Relaxed structures from a DFT study of perovskite PbTiO3; (110) film at 0% biaxial strain

They can include metastable forms, forms that only their symmetry keeps from distorting, and reference structures, such as a clean host or a free molecule. Many lattices were held, and may come from another functional. Learned potentials proposed many of the starting structures, and made any amorphous part.

A crystal, started in the perovskite structure (12 O, 4 Pb and 4 Ti atoms), relaxed in PBEsol while clamped as a (110) film:
20
Lattice="4.0862 -0.1297 -4.0143 4.0862 -0.1297 3.9672 -0.1909 -7.7221 0.0472" pbc="T T T"
O 2.211 -0.073 -2.05
O 4.069 -5.929 -2.01
O 2.116 -3.934 -2.027
O 4.165 -2.068 -2.034
Ti 5.945 -2.116 -1.954
Ti 5.85 -5.978 -1.93
O 6.221 -2.136 -0.052
O 6.126 -5.997 -0.029
O 2.039 -5.867 -0.005
O 2.135 -2.006 -0.029
Pb 7.693 -7.958 0.084
Pb 3.607 -7.828 0.107
Pb 7.789 -4.097 0.06
Pb 3.702 -3.967 0.084
O 2.211 -0.073 1.94
O 4.069 -5.929 1.981
O 2.116 -3.934 1.964
O 4.165 -2.068 1.957
Ti 5.945 -2.116 2.037
Ti 5.85 -5.978 2.061

A crystal, started in the perovskite structure (12 O, 4 Pb and 4 Ti atoms), relaxed in r2SCAN+rVV10 while clamped as a (110) film:
20
Lattice="4.0937 -0.1209 -4.001 4.0937 -0.1209 3.9711 -0.2152 -7.7303 0.0298" pbc="T T T"
O 4.064 -5.922 -1.998
O 2.111 -3.93 -2.01
O 4.171 -2.057 -2.013
Ti 5.945 -2.108 -1.961
O 2.218 -0.065 -2.025
Ti 5.837 -5.973 -1.946
O 6.124 -5.984 -0.016
O 2.03 -5.863 -0.001
Pb 7.783 -4.094 0.042
O 6.231 -2.119 -0.031
O 2.138 -1.998 -0.016
Pb 7.676 -7.959 0.057
Pb 3.582 -7.839 0.072
Pb 3.69 -3.973 0.057
Ti 5.837 -5.973 2.04
O 4.064 -5.922 1.988
O 2.111 -3.93 1.976
O 4.171 -2.057 1.973
Ti 5.945 -2.108 2.025
O 2.218 -0.065 1.961

A crystal, started in the perovskite structure (12 O, 4 Pb and 4 Ti atoms), relaxed in LDA while clamped as a (110) film:
20
Lattice="3.995 -0.0734 -3.9366 3.995 -0.0734 3.9091 -0.1443 -7.6988 0.0274" pbc="T T T"
O 2.001 -7.737 -1.968
O 3.979 -5.847 -1.974
O 2.073 -3.887 -1.982
O 4.051 -1.997 -1.988
Ti 5.769 -5.882 -1.916
Ti 5.841 -2.032 -1.93
O 6.015 -5.884 -0.012
O 2.02 -5.811 0.001
O 2.092 -1.961 -0.012
O 6.087 -2.035 -0.026
Pb 7.744 -0.144 0.037
Pb 7.672 -3.993 0.05
Pb 3.677 -3.92 0.064
Pb 3.749 -0.07 0.05
O 3.979 -5.847 1.948
O 2.073 -3.887 1.941
O 4.051 -1.997 1.935
O 2.001 -7.737 1.955
Ti 5.769 -5.882 2.007
Ti 5.841 -2.032 1.993
